First-principles data

trigonal ordered PtSe1.5Te0.5 [No. 156], neutral vacant platinum site (site 2 of 4), 36-atom supercell by r2SCAN -> mean density of states in a window of roughly ±0.4 eV centred on EF 0.306 states/eV per atom
orthorhombic Bi2Sn2Ca [No. 63], (0 0 1) surface plane, film 4.6 angstroms in thickness by PBEsol -> surface energy per unit area 0.47 J m⁻²
rhombohedral Ga4InN2As3 [No. 160], (11-20) surface plane, film 3.7 angstroms in thickness by HSE06 -> calculated VBM–CBM gap 2.55 eV
monoclinic AgNa4Cl5 [No. 12], tellurium substituting for chlorine (site 2 of 3), substituted fraction x = 1/15 by optB88-vdW -> net μ_spin per cell 1 μB, max. atomic spin moment ms 0.740 μB
hexagonal MoWTa2P4 [No. 187], neutral vacant tantalum site, 32-atom supercell by r2SCAN -> average outward movement of the atoms coordinating the defect site -0.036 Å, maximum atomic displacement in the host lattice 0.056 Å
monoclinic AuSc4Se3 [No. 13] by PET-MAD-S 1.6 (machine-learned potential) -> lowest q = 0 optical phonon frequency ν_opt (minus sign if imaginary) 30.26 cm⁻¹
orthorhombic Co7Ge [No. 25], neutral cobalt antisite on the germanium site, 32-atom host supercell, Ge-rich regime by r2SCAN+rVV10 -> ΔEf 0.03 eV
monoclinic InAl3La4Se8 [No. 8] by PET-OMat-S (machine-learned potential) -> speed of sound (shear waves, polycrystal) 2.367 km s⁻¹, Debye characteristic temperature from elastic data 265.9 K
layered perovskite distrontium ruthenate by r2SCAN+rVV10 -> mean density of states in a window of roughly ±0.4 eV centred on EF 0.456 states/eV per atom
L10 RhV, (1 1 0) surface plane, film 9.5 angstroms in thickness by vdW-DF -> mean density of states in a window of roughly ±0.2 eV centred on EF 1.131 states/eV per atom
trigonal Zn2Ni3Mn [No. 164] by r2SCAN -> speed of sound (shear waves, polycrystal) 2.961 km s⁻¹, Debye characteristic temperature from elastic data 432.7 K
tetragonal La2Sr [No. 139] by AM05 -> mean density of states in a window of roughly ±0.2 eV centred on EF 1.141 states/eV per atom, Fermi-surface average of vF 3.001 10⁵ m/s, G_VRH 12.34 GPa, Hill-averaged Young's modulus 31.27 GPa, c11 48.01 GPa, c12 -1.54 GPa
L12 SnPt3 [No. 221], nickel substituting for tin, substituted fraction x = 1/8 by r2SCAN -> length of lattice vector a 4.005 Å, avg. dopant–NN distance (12 neighbors) 2.783 Å, change in cell volume per atom -1.475 %
Zr2InAl [I4/mmm], (100) surface, 8.6 Å film by HSE06 (remark: doubtful: it includes the strain energy of another functional's geometry) -> surface energy per unit area 1.51 J m⁻²
cubic AlPt3 [No. 221], palladium substituting for aluminum, with 25% palladium by HSE06 -> mean density of states in a window of roughly ±0.4 eV centred on EF 0.658 states/eV per atom
FeCo2B, (010) film, about 10 Å thick by HSE06 -> mean density of states in a window of roughly ±0.2 eV centred on EF 0.189 states/eV per atom, spin polarization P close to the Fermi level 17.54 %, max. atomic spin moment ms 3.105 μB